DFT results

Calculations on Li<sub>2</sub>SrS<sub>2</sub> [No. 164] with r2SCAN0 yield a r2SCAN0 band gap of 5.19 eV.